formula, symmetry, case, theory, atomic volume [Å³/atom]
cubic Cu3Ag2Se4, P-43m, ε_biax = +1.6% in the (001) plane, DFT-LDA, 21.1